silver gold oxide (AgAuO) [Cmme] (under uniaxial strain of +0.8% in the [100] direction) was studied in GGA-PBEsol, where its lattice constant a equals 6.408 Å, its lattice constant b equals 7.592 Å, its lattice constant c equals 4.224 Å, its density equals 10.37 g/cm³, its mean distance to the nearest neighbour equals 2.034 Å and its shortest distance from Au to its first shell of neighbours equals 1.996 Å.
gadolinium platinum germanide (GdPtGe) [Pnma] was studied in PBE+U, where its lattice constant a equals 7.144 Å, its lattice constant b equals 4.411 Å and its lattice constant c equals 7.686 Å.
Within GGA-PBEsol, Ti5Ge3 [P63/mcm] (-1.5% uniaxial strain along [0001]) is found to have a lattice constant a of 7.512 Å, a lattice constant c of 5.072 Å, a density of 6.127 g/cm³, a mean distance to the nearest neighbour of 2.561 Å, a shortest distance from Ge to its first shell of neighbours of 2.570 Å and a longest distance from Ge to its first shell of neighbours of 3.027 Å. Experimentally, unstrained Ti5Ge3 (Mn5Si3 type (D8_8), P63/mcm) has a = 7.552, c = 5.234 Å (X-ray diffraction).
Within PBE+D3(BJ), ZrSSe [C2/m] (+1.5% uniaxial strain along [010]) is found to have a lattice constant a of 13.28 Å, a lattice constant b of 3.745 Å, a lattice constant c of 6.357 Å, a density of 4.788 g/cm³, a mean distance to the nearest neighbour of 2.593 Å and a shortest distance from Se to its first shell of neighbours of 2.674 Å.